Simulation summary

compound & symmetry & case & method & remark & ΔE$_f$ [eV/atom] & lab value \\
\hline
Mg$_{14}$SiBi & Amm2 & - & SevenNet-l3i5 (machine-learned potential) & - & 0.0 & - \\
ordered HgS$_{0.5}$Se$_{0.5}$ & Pmc2$_1$ & - & GGA-PBEsol & doubtful & -0.2 & - \\
SrAuBi & P6$_3$/mmc & - & PET-OMAD-S (machine-learned potential) & - & -0.7 & - \\
Ga$_2$Al & I4/mmm & - & PET-OMat-S (machine-learned potential) & - & 0.0 & - \\
MoO2 & Fm-3m & - & r2SCAN+D3(BJ) & - & -2.0 & MoO2 (P21/c): formation enthalpy -140 kcal/mol \\
PbSnBr6 & P312 & - & MS2 & doubtful: it includes the strain energy of another functional's geometry & -0.9 & - \\
Ca3LuNiO6 & R-3c & - & PBE+U & - & -2.9 & - \\
stannite Cu2ZnGeS4 & I-42m & - & GGA-PBEsol & - & -0.5 & - \\
WTiTe$_4$ & - & isolated sheet & GGA-PBE & - & -0.3 & - \\
VMoGeSi$_3$ & Amm2 & - & PET-OMat-S (machine-learned potential) & - & -0.3 & - \\
AuBe & Pm-3m & - & DFT-LDA & - & -0.2 & - \\
TaMoN2 & P-3m1 & - & GGA-PBEsol & doubtful: it includes the strain energy of another functional's geometry & -0.9 & - \\
In$_2$Ga$_5$P$_2$Sb$_5$ & Cm & - & r²SCAN & doubtful: it includes the strain energy of another functional's geometry & -0.2 & - \\
K$_2$CuBiI$_6$ & Fm$\bar{3}$m & - & revPBE & doubtful: it includes the strain energy of another functional's geometry & -0.9 & - \\
PtNi3GeSi3 & Pm & - & MACE-MPA-0 (machine-learned potential) & - & -0.5 & - \\
Fe$_3$CoNi$_2$P$_3$ & Amm2 & - & GGA-PBEsol & doubtful: it includes the strain energy of another functional's geometry & -0.6 & - \\